r2SCAN+rVV10 predicts that a parallel-plate capacitor of wurtzite-type Al₀.₆₇Sc₀.₃₃N(0001) with both Pt(111) plates grounded (8 cation planes thick, ordered alloy with zigzag chains of the rarer cation, fcc Pt strained to fit the film, single domain, with 1/3 O added for each outermost cation at its top interface, polarized toward the top interface, at the interface that the polarization points toward) (remark: not checked against measurements; an interface reacted) has an areal density of contacts from the film's N to the electrode's Pt of 10.9 per nm², a shortest length of contacts from the film's N to the electrode's Pt of 1.98 Å, a mean length of contacts from the film's N to the electrode's Pt of 1.99 Å, an areal density of contacts from the film's Al to the electrode's Pt of 3.6 per nm², a shortest length of contacts from the film's Al to the electrode's Pt of 2.45 Å and a mean length of contacts from the film's Al to the electrode's Pt of 2.45 Å.